Compound, System, Functional, Remark, Al-I distance in the product between the atoms that were meant to bond [Å]
AlN(101̄0) surface with one OH on every surface Al atom and one H on every surface N atom, "etch step *Al + *OH + HI(g) → *Al-I + H2O(g) (HI turning OH into H2O), cell area 0.93 nm²", r2SCAN+rVV10, "the surface is metastable, as it has a lower form", 4.00